Computed values

chalcopyrite zinc tin antimonide was studied in r2SCAN, where its formation energy equals -0.11 eV per atom.
Within r2SCAN, Ta$_{3}$W$_{5}$ReRu (P4mm) is found to have a formation energy of -0.19 eV per atom.
Within r2SCAN+rVV10, magnesium thiogallate (I$\bar{4}$) is found to have a formation energy of -1.08 eV per atom.
LiBC2 (Cmcm) was studied in r2SCAN, where its formation energy equals -0.28 eV per atom.
Within r2SCAN+rVV10, Li2BaAs2 (I4/mmm) is found to have a formation energy of -1.04 eV per atom.
LaNi$_{5}$Sb$_{3}$ (Pnma) was studied in r2SCAN, where its formation energy equals -0.42 eV per atom.
Within PBEsol, Sc$_{2}$Ti$_{3}$CN$_{4}$ (R$\bar{3}$m) is found to have a formation energy of -1.80 eV per atom.
BiPtI (Cmcm) was studied in r2SCAN+rVV10, where its formation energy equals -0.14 eV per atom.
ZrSnSe4 (P2/m) was studied in r2SCAN+rVV10, where its formation energy equals -0.94 eV per atom.
Within r2SCAN, cesium tetrafluoroargentate(III) (I$\bar{4}$m2) is found to have a formation energy of -1.85 eV per atom.
Within r2SCAN, PbBr$_{6}$ (C2/m) is found to have a formation energy of -0.39 eV per atom.
KAsTe$_{2}$ (R$\bar{3}$m) was studied in r2SCAN+rVV10, where its formation energy equals -0.47 eV per atom.
Hg3GaOF7 (P3m1) was studied in r2SCAN+D4, where its formation energy equals -1.77 eV per atom.
SrReN$_{3}$ (Cc) was studied in BEEF-vdW, where its formation energy equals -0.46 eV per atom.
Zr2Cd (I4/mmm) was studied in r2SCAN, where its formation energy equals -0.13 eV per atom.
Ra$_{3}$Mg$_{2}$Hg (P$\bar{3}$m1) was studied in PBEsol, where its formation energy equals -0.14 eV per atom.
ZrTiB$_{2}$ (Amm2) was studied in r2SCAN, where its formation energy equals -0.77 eV per atom.
HfPb (Fm$\bar{3}$m) was studied in r2SCAN+rVV10, where its formation energy equals 0.06 eV per atom.
LiCd$_{2}$BrCl$_{4}$ (P3m1) was studied in r2SCAN+D4, where its formation energy equals -1.50 eV per atom.
Within r2SCAN, NiGaSi (F$\bar{4}$3m) is found to have a formation energy of -0.35 eV per atom.
ThGe$_{2}$As$_{4}$ (Cccm) was studied in r2SCAN, where its formation energy equals -0.44 eV per atom.
Na3ScBr6 (P21/c) was studied in r2SCAN, where its formation energy equals -1.86 eV per atom.
TlAg$_{4}$Te$_{4}$ (C2/m) was studied in r2SCAN+rVV10, where its formation energy equals -0.10 eV per atom.
KIn$_{4}$ (I4/mmm) was studied in r2SCAN, where its formation energy equals -0.26 eV per atom.